Calculated properties

When a (101)-oriented surface of tetragonal Ga2Co4Mn2C in I4/mmm, #139 (16.8 Å thick film) is calculated with r2SCAN meta-GGA (remark: doubtful), the workfunction is 4.36 eV.
When the (001) surface of CaPtGe in P21/c (10.5 Å film) is calculated with r2SCAN meta-GGA, the workfunction is 3.76 eV.
When a (10-11)-oriented surface of rhombohedral IrRu4 in R-3m, #166 (6.9 Å thick film) is calculated with DFT (PBEsol), the workfunction is 4.79 eV.
When a neutral In vacancy (5-fold site) in a sheet of BiIn3Te6 (40-atom cell) is calculated with r2SCAN meta-GGA (remark: doubtful: the cells may differ in a second way, such as a distortion that only some of them made, so their differences needn't come from the stated change), the workfunction is 4.24 eV.
We ran optPBE-vdW on a (101)-oriented surface of tetragonal AuIrSr4 in P4/mmm, #123 (16.9 Å thick film) and found that its workfunction is 2.85 eV.
When a (100)-oriented surface of tetragonal ZnNdAsO in P4/nmm, #129 (4.0 Å thick film) is calculated with PBEsol+SOC, the workfunction is 4.33 eV.
We ran DFT-LDA on a thin film exposing the (001) face of In2Ag3Au4 (film thickness ~8 Å, plane indexed on the ordered lattice, Cu replacing the outermost Ag atoms) and found that its workfunction is 4.49 eV.
When a (11-20)-oriented surface of hexagonal Cu2Nb in P6/mmm, #191 (10.6 Å thick film) is calculated with r2SCAN meta-GGA, the workfunction is 4.78 eV.
We ran r2SCAN meta-GGA on a (110)-oriented surface of tetragonal Al3ZnRu2 in P4/mmm, #123 (8.8 Å thick film) and found that its workfunction is 4.63 eV.
We ran HSE06 hybrid DFT on the (110) surface of MgRuCoGe in F-43m (6.3 Å film) (remark: doubtful: the cells may be in different spin or electronic states, so their differences needn't come from the stated change) and found that its workfunction is 4.09 eV.
We ran DFT (PBEsol) on the (0001) surface of Mg4IrCu2 in R-3m (21.1 Å film) and found that its workfunction is 3.37 eV.
When a (001)-oriented surface of tetragonal ZrMgSb in P4/nmm, #129 (14.7 Å thick film) is calculated with WC, the workfunction is 3.75 eV.
We ran DFT-LDA on a thin film exposing the (110) face of Bi2InY (with a thickness of about 9 Å) and found that its workfunction is 4.05 eV.
We ran DFT (PBEsol) on the (110) surface of MgAgSn in I4/mmm (6.8 Å film) and found that its workfunction is 4.11 eV.
When an isolated sheet of monoclinic MnPSe4 in C2/m, #12 (2-layer stack) is calculated with HSE06 hybrid DFT, the workfunction is 5.35 eV.
When a (100)-oriented surface of orthorhombic RuHfSi in Pnma, #62 (12.7 Å thick film) is calculated with BLYP, the workfunction is 4.12 eV.